Computed values

| Formula | Space group | Method | Remark | Energy of mixing ΔE_mix (reference states: CsF and CsCl, both in space group Fm-3m) [meV atom⁻¹] |
|---|---|---|---|---|
| Cs2ClF | P4/mmm | DFT (PBEsol) | doubtful: the cell and its end members may not have kept one structure | 90.15 |